AuAg2SiSe4 (I-42m) | GGA-PBEsol | elastic constant C33: 76.55 GPa | elastic constant C44: 17.97 GPa | Poisson's ratio (Hill average): 0.400 | longitudinal speed of sound in a polycrystal: 3.578 km/s | transverse speed of sound in a polycrystal: 1.461 km/s | elastic Debye temperature: 170.4 K
intermetallic YNi4GaAl2 (R-3m, #166) | GGA-PBEsol | elastic constant C33: 159.1 GPa | elastic constant C44: 60.82 GPa | Poisson's ratio (Hill average): 0.300 | longitudinal speed of sound in a polycrystal: 5.601 km/s | transverse speed of sound in a polycrystal: 2.996 km/s | elastic Debye temperature: 412.3 K
La2AgIn3 (P3m1) | GGA-PBEsol | elastic constant C33: 75.96 GPa | elastic constant C44: 47.61 GPa | Poisson's ratio (Hill average): 0.253 | longitudinal speed of sound in a polycrystal: 3.797 km/s | transverse speed of sound in a polycrystal: 2.183 km/s | elastic Debye temperature: 241.7 K
Ba2Ag6In (P-3m1) | HSE (remark: doubtful) | elastic constant C33: 57.99 GPa
ordered YIn0.2Al0.8 (P4/mmm, #123) | GGA-PBEsol | elastic constant C33: 78.84 GPa | elastic constant C44: 65.23 GPa | Poisson's ratio (Hill average): 0.293
Mg2HgZnS4 (I-42m) | WC | elastic constant C33: 73.59 GPa | elastic constant C44: 27.16 GPa | highest zone-centre vibration of the computed cell: 358.1 cm⁻¹ | Poisson's ratio (Hill average): 0.362 | longitudinal speed of sound in a polycrystal: 4.705 km/s | transverse speed of sound in a polycrystal: 2.185 km/s
V4ZnGeC2 (P-6m2) | GGA-PBEsol | elastic constant C33: 299.6 GPa | elastic constant C44: 128.2 GPa | Poisson's ratio (Hill average): 0.240 | longitudinal speed of sound in a polycrystal: 7.221 km/s | transverse speed of sound in a polycrystal: 4.225 km/s | elastic Debye temperature: 616.2 K
Ni6In2SnSb (P-6m2) | GGA-PBEsol | elastic constant C33: 265.9 GPa | elastic constant C44: 50.59 GPa | Poisson's ratio (Hill average): 0.329 | longitudinal speed of sound in a polycrystal: 4.881 km/s | transverse speed of sound in a polycrystal: 2.463 km/s | elastic Debye temperature: 332.0 K